First-principles data

| formula | system | method | remark | +5/+4 CTL referenced to the VBM of amorphous InGaZnO4 [eV] |
|---|---|---|---|---|
| C on O's site with added H near the interface of amorphous SiO2 on amorphous InGaZnO4 (model 2) | a-SiO2 side of interface 1, d = 1.7 Å | r2SCAN meta-GGA | one site in one model; the passivant doesn't stay bonded at the defect; a nearby site is lower; a lower state of another sort isn't counted; includes a wider rearrangement of the stack; an unsure charge correction; the same calculation in HSE06 missed its lab check | 0.57 |